| Compound | System | Functional | Remark | Result |
|---|---|---|---|---|
| As vacancy near the Al₂O₃/cation-terminated In₀.₅Ga₀.₅As(001) interface | 2.0 Å into the In0.5Ga0.5As from interface 1, the upper cation-terminated (001) face of In0.5Ga0.5As against Al2O3, at a site bonded to 2 Ga + 2 In | HSE | one site in one model; this method missed its lab check | isotropic HFCC (115In) of the atom with the largest spin population, charge state 0 2314.3 MHz |
| In_P near the Al₂O₃/In-terminated InP(001) interface | 7.8 Å into the InP from interface 2, the lower cation-terminated (001) face of InP against Al2O3, at a site bonded to 4 In | HSE | one site in one model; this method missed its lab check | isotropic HFCC (115In) of the atom with the largest spin population, charge state +3 -411.0 MHz |
| H interstitial adjacent to the In-terminated InAs(001)/Al₂O₃ interface | 0.1 Å into the amorphous Al2O3 from interface 2, the lower cation-terminated (001) face of InAs against Al2O3, bonded to 1 O at charge +1, bonded to 1 O at charge -1 | HSE | one site in one model; the H stays a proton, with its electrons on the stack's own atoms; a charge may be bound only by the small cell; this method missed its lab check | isotropic HFCC (115In) of the atom with the largest spin population, charge state 0 3160.7 MHz |